Calculated properties

With DFT (r2SCAN), we obtain for the Σ53 (6-41)[11-2] symmetric tilt grain boundary in rock-salt TiN (remark: not checked against measurements) a σGB (grain boundary energy) of 2.409 J/m² and a volume expansion per unit grain boundary area of 0.52 angstrom.

With r²SCAN-D4//ωB97X-D3(BJ), we obtain for the gas-phase dissociative ionization e⁻ + AlH(NHMe) → AlH + NHMe⁺ (rearranged) + 2 e⁻ (remark: not checked against measurements) an Eth (thermochemical, 0 K) of 9.10 eV.

Calculations on As on Si's site in MnP-type NiSi (Pnma) with RPBE (remark: not checked against measurements) yield an Ω_rel of 4.0 Å^3, a biaxial strain coefficient of the formation energy, (001) plane, tensile strain positive of -58 meV/% and a formation energy change per unit tensile strain under [100] uniaxial stress of -7 meV/%.

Calculations on gaseous InCl2(NMe2) (name: dichloro(dimethylamido)indium) with binary-encounter-Bethe (BEB) theory on Hartree-Fock orbitals with an ωB97M-V threshold (remark: not checked against measurements) yield a total electron-impact ionization cross section Q_ion(10 eV) of 0.247 Å², a total electron-impact ionization cross section Q_ion(12 eV) of 0.578 Å², a total electron-impact ionization cross section Q_ion(15 eV) of 2.21 Å², a total electron-impact ionization cross section Q_ion(20 eV) of 6.03 Å², a total electron-impact ionization cross section Q_ion(30 eV) of 11.4 Å² and a total electron-impact ionization cross section Q_ion(50 eV) of 16.0 Å².

Calculations on Mg-site P in cubic MgO (Fm-3m, no. 225) (+1 charge state, excluding phonon scattering by free carriers) with r²SCAN + T-matrix and Boltzmann transport (remark: this method missed its lab check on dopants that give free carriers; the defect's scattering is probably a little low) yield a defect concentration nd that lowers κL by 10% at room temperature of 2.6e+19 cm^-3 and a defect concentration nd that lowers κL by 50% at room temperature of 4.3e+20 cm^-3.

Calculations on the reaction of [Fe(H₂O)₆]³⁺ with HS⁻ in water to give [Fe(HS)(H₂O)₅]²⁺ and H₂O (ligand, in any protonation state: sulfide) with ωB97M-V/SMD//B3LYP-D4 with no outer waters (remark: this method missed its lab check; the method's mean absolute error on like measurements is 8.1 log units) yield a log10 of the complex formation constant at 25 °C of 21.1 and a standard Gibbs free energy of reaction at 25 °C of -120.5 kJ/mol.

With RPBE-D3//r²SCAN+rVV10, we obtain for SF6 adsorbed on chlorinated monoclinic HfO2(-111), with 2.3 terminal Cl and 6.9 bridging Cl per nm² (coverage 0.76 per nm², intact) (remark: not checked against measurements) an adsorption energy, negative when adsorption is favourable of -0.20 eV.

With rev-vdW-DF2, we obtain for MoO2Cl2 adsorbed on Mo(110) precovered with 3.6 C2H5 per nm² (1.12 nm² cell) (remark: it may split as it lands) an adsorbate net charge from Bader charge analysis of -2.26 e, an adsorption-induced work function change of 0.89 eV and a top harmonic vibrational frequency of the adsorbed species of 502 1/cm.

With LAK on r²SCAN geometries, we obtain for an O atom (neighbours Zn at 1.92 Å (which has 3 O), Zn at 1.95 Å (4 O), Zn at 1.97 Å (4 O), Zn at 2.11 Å (4 O); 3.3 Å from the defect) at an O vacancy holding one H (charge 0; as H on metal; the missing O was bonded to 2 In and 1 Zn; nearest metals In at 2.3 Å, Zn at 2.5 Å, Zn at 2.6 Å, In at 2.7 Å and In at 2.8 Å) in amorphous InZnO_x (In/Zn = 1/5) (remark: not checked against measurements; a learned potential made the glass; the structure isn't a minimum in HSE06; this form is never the stable one in HSE06) an A_iso(¹⁷O) of -29.8 MHz, a smallest-magnitude principal value of the ¹⁷O hyperfine tensor of -20.5 MHz, an intermediate-magnitude principal value of the ¹⁷O hyperfine tensor of -20.9 MHz and a principal ¹⁷O hyperfine coupling constant of largest magnitude of -48.0 MHz.

Calculations on a C atom (bonded to H, O and 2 C) of intact adsorbed AlMe2(OiPr) on amorphous Al₂O₃ bearing 7.2 OH groups per square nanometer (coverage 0.90 × 10¹⁴ cm⁻²) with HSE06 ΔSCF on r²SCAN+rVV10 geometries (remark: its lab check passed, but had no case like this; one small patch, and a learned potential made the glass; the surface is metastable, as it has a lower form; a bond of the surface opens) yield a C 1s BE (vs. E_vac of the adsorbate-free surface, one-point calibration to experiment) of 291.72 eV.

With ωB97M-V//ωB97X-D3(BJ), we obtain for gaseous SiBrI2 (name: bromodiiodosilyl radical) (remark: not checked against measurements) a first vertical ionization energy of 8.17 eV, an EA (vertical) of 2.36 eV, an EA (adiabatic) of 3.31 eV and a VDE (anion) of 3.79 eV.

Calculations on gaseous Ru(dmpd)2⁺ (doublet, cation of: bis(2,4-dimethylpentadienyl)ruthenium) with ωB97X-D3(BJ) yield a zero-point energy correction of 8.874 eV.